Calculated properties

crystal, symmetry, case, functional, remark, result
sapphire (Al2O3), -, "V_O–Y_Al complex, net spin 1 μB at charge -1 and 0 μB at charge -2", r2SCAN, the spin is unsure; a lower electronic state was found; such values missed their lab check, emission bandwidth at 0 K for hole capture by a center of charge -2 0.68 eV
wurtzite ZnO, -, "As_O, net spin 1 μB at charge 0 and 0 μB at charge -1", HSE06, such values missed their lab check, emission bandwidth at 0 K for hole capture by a center of charge -1 0.36 eV
baddeleyite (ZrO2), -, "As_O, on the O site with 3 Zr neighbours at a mean 2.09 Å, net spin 1 μB at charge +2 and 0 μB at charge +1", HSE06, it has rearranged away from the named sites; one charge is never the lowest (negative U); the host also self-traps holes; such values missed their lab check, emission bandwidth at 0 K for hole capture by a center of charge +1 0.42 eV
quartz (SiO2), "P3221, no. 154", "V_O–F_O complex, net spin 1 μB at charge +2 and 0 μB at charge +1, in a metastable form at charge +1", r2SCAN, one charge is never the lowest (negative U); the pair isn't bound at some charges; such values missed their lab check, free-to-bound emission linewidth at 0 K (electron capture in charge state +2) 0.67 eV
3C-SiC, "F-43m, no. 216", "B_C, net spin 1 μB at charge 0 and 0 μB at charge -1", HISS, such values missed their lab check, free-to-bound emission linewidth at 0 K (electron capture in charge state 0) 0.50 eV
cubic diamond (C), -, "V_C–Mg_C complex, net spin 1 μB at charge +1 and 0 μB at charge 0", r2SCAN, the spin is unsure; may be a broken-symmetry spin state; such values missed their lab check, free-to-bound emission linewidth at 0 K (electron capture in charge state +1) 0.22 eV
cubic Y2O3, Ia-3, "Ni on Y's site, on the Y site with 6 O neighbours at a mean 2.28 Å, net spin 0 μB at charge +1 and 1 μB at charge 0", DD-r2SCAN, such values missed their lab check, free-to-bound emission linewidth at 0 K (electron capture in charge state +1) 0.50 eV
monoclinic HfO2, P21/c, "C on O's site next to Sn on Hf's site, on the O site with 3 Hf neighbours at a mean 2.08 Å, net spin 1 μB at charge +3 and 0 μB at charge +2", DD-r2SCAN, it has rearranged away from the named sites; one charge is never the lowest (negative U); the host also self-traps holes; such values missed their lab check, emission bandwidth at 0 K for hole capture by a center of charge +2 0.54 eV
w-AlN, -, "Pt_Al, net spin 2 μB at charge +1 and 3 μB at charge 0", HSE06, such values missed their lab check, free-to-bound emission linewidth at 0 K (electron capture in charge state +1) 0.47 eV; emission bandwidth at 0 K for hole capture by a center of charge 0 0.42 eV
diamond cubic Si, "Fd-3m, no. 227", "S_Si–S_Si complex, net spin 0 μB at charge +2 and 1 μB at charge +1", HSE06, such values missed their lab check, free-to-bound emission linewidth at 0 K (electron capture in charge state +2) 0.05 eV; emission bandwidth at 0 K for hole capture by a center of charge +1 0.06 eV